[M05-2X] SnPt3S4Se4 (space group P3m1) (remark: doubtful): computed maximum gap around the Fermi energy = 2.586 eV, computed E_LUMO − E_HOMO = 2.586 eV
[HSE06 hybrid DFT] trigonal KNiAu3C6N6 (space group P312, No. 149), neutral interstitial hydrogen, supercell size: 34 atoms: computed maximum gap around the Fermi energy = 1.014 eV, computed E_LUMO − E_HOMO = 0.666 eV, net spin magnetization integrated over the cell = 3 μ_B, highest spin magnetic moment among all atomic sites = 1.721 μ_B